Computed values

Formula  System  Functional  Remark  ω$_{max}$ of H (harmonic) [cm^-1]  net charge on H by Bader partitioning [e]
hydrogen interstitial in low-density a-InGaZnO$_4$ with a density of 5.53 g cm⁻³  q = -1, d(H–In) = 1.86 Å, 2.34 Å, d$_{min}$(H···O) = 2.83 Å  DFT-r2SCAN  a learned potential made the glass; this method's wavenumbers just missed their lab check  1324  -0.48
H at an O vacancy site in amorphous In W oxide with In and W in the atomic ratio 14:1  q = +1, d(H–W) = 1.79 Å, 2.09 Å, d$_{min}$(H···O) = 2.25 Å  DFT-r2SCAN  a learned potential made the glass; this method's wavenumbers just missed their lab check  1807  -0.45
V_O containing one H in amorphous In_2Ga_1Zn_2O_x  q = +1, d(H–Zn) = 1.87 Å, d(H–In) = 1.97, 2.18 Å, nearest H···O = 2.71 Å  DFT-r2SCAN  a learned potential made the glass; this method's wavenumbers just missed their lab check  1194  -0.48
H at an O vacancy site in amorphous Ga Zn oxide with Ga and Zn in the atomic ratio 1:5  q = -1, d(H–Ga) = 1.71 Å, d(H–Zn) = 1.83, 2.23 Å, nearest H···O = 2.40 Å  DFT-r2SCAN  a learned potential made the glass; this method's wavenumbers just missed their lab check  1330  -0.47
H at an O vacancy site in amorphous Sn Zn oxide with Sn and Zn in the atomic ratio 1:2  H bound to Sn/Zn at 1.85/1.92 Å, q = +1, no O closer to H than the one at 2.52 Å  DFT-r2SCAN  a learned potential made the glass; this method's wavenumbers just missed their lab check  1453  -0.48
H at an O vacancy site in amorphous Ga Zn oxide with Ga and Zn in the atomic ratio 1:2  defect charge -1, Ga–H bond of 1.58 Å, H to nearest O 2.58 Å  DFT-r2SCAN  a learned potential made the glass; this method's wavenumbers just missed their lab check  1782  -0.45
H interstitial in 2:2:1 (In:Ga:Zn) amorphous In-Ga-Zn oxide  H bound to Zn/Ga at 1.68/1.69 Å, q = -1, no O closer to H than the one at 2.56 Å  DFT-r2SCAN  a learned potential made the glass; this method's wavenumbers just missed their lab check  1587  -0.43
H_i in amorphous Ga$_2$O$_3$  q = -1, d(H–Ga) = 1.65 Å, 1.80 Å, d$_{min}$(H···O) = 2.23 Å  DFT-r2SCAN  a learned potential made the glass; this method's wavenumbers just missed their lab check  1733  -0.47
interstitial H in amorphous In-Zn oxide (In:Zn = 1:1)  charge -1, with H bonded to Zn at 1.78 Å, In at 1.93 Å, Zn at 2.01 Å, and 2.31 Å from the nearest O  DFT-r2SCAN  a learned potential made the glass; this method's wavenumbers just missed their lab check  1523  -0.47
V_O containing one H in amorphous In_4Ga_1Zn_1O_x  q = +1, d(H–In) = 1.94 Å, 2.01 Å, d$_{min}$(H···O) = 2.73 Å  DFT-r2SCAN  a learned potential made the glass; this method's wavenumbers just missed their lab check  1185  -0.48
interstitial H in amorphous In-Ga oxide (In:Ga = 1:2)  charge -1, with H bonded to Ga at 1.69 Å, In at 1.91 Å, and 2.41 Å from the nearest O  DFT-r2SCAN  a learned potential made the glass; this method's wavenumbers just missed their lab check  1667  -0.47
an O vacancy holding one H in amorphous In-Zn oxide (In:Zn = 1:5)  charge +1, with H bonded to Zn at 1.77 Å, Zn at 1.79 Å, Zn at 1.89 Å, and 2.66 Å from the nearest O  DFT-r2SCAN  a learned potential made the glass; this method's wavenumbers just missed their lab check  1290  -0.47